Computed values

At the HISS level, InGa2BAs4 (space group R3m) ((0001) in-plane biaxial strain of -0.8%) shows a volume of 21.2 Å³/atom.
According to PET-OMAD-S (machine-learned potential), Cd4MgS4Se (space group R3m) (+2.4% biaxial strain in (11-20), no Poisson relaxation) has an energy relative to the unstrained cell of 11.08 meV/atom and a mean in-plane stress, positive in tension of 2.821 GPa.
At the GW (G₀W₀@r2SCAN) level, ordered Rb0.8Li0.2H (space group R-3m) shows a calculated band gap of 5.13 eV.
At the HSE12 level, Ti2CSi MAX phase (remark: without LO-TO splitting) shows a highest zone-center phonon frequency of 665 cm-1.
At the PET-OMAD-S (machine-learned potential) level, magnesium lead selenide (Mg3PbSe4) (space group I-42m) shows an elastic constant C44 of 3.80 GPa, a Poisson's ratio (Hill average) of 0.435, a longitudinal speed of sound in a polycrystal of 3.324 km/s, a transverse speed of sound in a polycrystal of 1.126 km/s and an elastic Debye temperature of 124.2 K.
At the PET-OMat-S (machine-learned potential) level, YZr2Rh3 intermetallic (space group P4/mmm) shows a formation energy of -0.80 eV/atom.
At the HSEsol+SOC level, barium calcium tin oxide (BaCaSn2O6) (space group Imm2) shows a calculated band gap of 3.23 eV.
At the r²SCAN level, magnesium niobium sulfide (MgNb2S6) (space group C2/m) (cell parameters taken from MgV2S6) shows a lowest optical phonon at the zone centre (negative if imaginary) of 46.35 cm⁻¹, a mean electronic relative permittivity of 7.998 and a long-wavelength refractive index (mean over directions) of 2.828.
At the MACE-MPA-0 (machine-learned potential) level, hafnium lead germanide (Hf4PbGe) (space group I422) shows a lowest optical phonon at the zone centre (negative if imaginary) of 48.07 cm⁻¹.
At the rVV10 level, AuGaSSe (space group R3m) shows a density of states within about 0.2 eV of the Fermi level of 0.522 states/eV per atom.
At the PBEsol level, ordered Mg0.8Zn0.2O (space group I4/mmm) (at 6 gigapascals) (remark: without LO-TO splitting) shows a highest zone-center phonon frequency of 652 cm-1.
At the r²SCAN level, Mg2Co3Ga intermetallic (space group R-3m) ((0001) in-plane biaxial strain of +1%) (remark: without LO-TO splitting) shows a highest zone-center phonon frequency of 327 cm-1.
According to rev-vdW-DF2, chalcopyrite CdGeP2 (space group I-42d) has a calculated band gap of 0.53 eV. Measurements on it find a band gap of 1.72 eV (chalcopyrite, 298 K, direct).
At the EAM (force field) level, Ag3Co intermetallic (space group I4/mmm) (remark: not the ground state) shows a shear modulus (Hill average) of 43.90 GPa, a Young's modulus (Hill average) of 118.0 GPa, an elastic constant C11 of 156.5 GPa, an elastic constant C12 of 113.1 GPa, an elastic constant C13 of 108.4 GPa and an elastic constant C33 of 160.8 GPa.
At the HISS level, Cd4SnSe5 (space group I4/mmm) (+2% uniaxial strain along [110], other dimensions held) shows a calculated band gap of 0.00 eV.
According to PBEsol, copper hafnium arsenide (Cu2HfAs2) (space group P-3m1) has a bulk modulus of 127 GPa.